Calculated properties

With r²SCAN, we obtain for AlTi₃B₄ in Pmmm, orthorhombic a bulk elastic modulus of 201 GPa.

Calculations on Tc₂Lu in P6₃/mmc, hexagonal with r²SCAN yield a bulk elastic modulus of 190 GPa.

Calculations on BaPd3Ag2 in P6/mmm with r²SCAN yield a bulk elastic modulus of 92 GPa.

Calculations on Fe5Ga3 in Cmmm with r²SCAN yield a bulk elastic modulus of 144 GPa.

With r²SCAN, we obtain for LaRh3In2 in P6/mmm a bulk elastic modulus of 124 GPa.

With r²SCAN, we obtain for Sn₄Ag₃MgBa₂ in P4̄m2, tetragonal a bulk elastic modulus of 51 GPa.

Calculations on Pd₄Hf₃ in R3̄, rhombohedral with r²SCAN yield a bulk elastic modulus of 170 GPa.

Calculations on Mg3AgZn8 in P3m1 with r²SCAN yield a bulk elastic modulus of 81 GPa.

Calculations on HfSrN₂ in P4/nmm, tetragonal with r²SCAN yield a bulk elastic modulus of 122 GPa.

With r²SCAN, we obtain for Ni₃MgLa₂Ge₄ in P4̄m2, tetragonal a bulk elastic modulus of 102 GPa.

Calculations on Ca4LaIn5 in P4/mmm with r²SCAN yield a bulk elastic modulus of 40 GPa.

Calculations on Co₃Hf₂Y in P4/mmm, tetragonal with r²SCAN yield a bulk elastic modulus of 125 GPa.